Computed values

Si3P4 in I-43d, P_{Si}[0], supercell size: 28 atoms | DFT-PBEsol | density of states within about 0.4 eV of the Fermi level 0.252 states/eV per atom
NbMoSe2Te2 in P-6m2, Ta_{Nb}, 1-in-4 replacement | r2SCAN+rVV10 (remark: doubtful) | density of states within about 0.4 eV of the Fermi level 0.405 states/eV per atom
ordered W1.5Mo0.5AlN3 in Cm | optB88-vdW | density of states within about 0.4 eV of the Fermi level 0.266 states/eV per atom
rock salt HfN in Fm-3m, C_{N}, 1-in-16 replacement | DFT-PBE | density of states within about 0.4 eV of the Fermi level 0.298 states/eV per atom
YPt5 in P6/mmm | DFT-r2SCAN | density of states within about 0.4 eV of the Fermi level 0.632 states/eV per atom
AuBe5-type ZrNi5 in F-43m | RPBE (remark: doubtful) | density of states within about 0.4 eV of the Fermi level 1.092 states/eV per atom | spin polarisation near the Fermi level -20.70 %
Th2Co17 in R-3m, V_{Th}[0], supercell size: 38 atoms | DFT-r2SCAN | density of states within about 0.4 eV of the Fermi level 0.922 states/eV per atom | spin polarisation near the Fermi level -66.98 % | net spin moment of the cell 56.82 μB | largest spin moment on one atom 2.034 μB
ordered Hf0.5Zr0.5 in P-6m2 | DFT (LDA) | density of states within about 0.4 eV of the Fermi level 0.997 states/eV per atom
ordered HfTa1.5Nb0.5N3 in P-6m2, Nb_{Hf}[0], supercell size: 48 atoms | DFT-r2SCAN | density of states within about 0.4 eV of the Fermi level 0.263 states/eV per atom
ordered Zr0.5Ti0.5N in R-3m | DFT-r2SCAN | density of states within about 0.4 eV of the Fermi level 0.350 states/eV per atom
Ti2TaMoC4 in Cm | LAK | density of states within about 0.4 eV of the Fermi level 0.330 states/eV per atom
La2RuMnSi2 in P-4m2 | DFT-PBE | density of states within about 0.4 eV of the Fermi level 0.768 states/eV per atom | spin polarisation near the Fermi level -37.97 % | largest spin moment on one atom 2.405 μB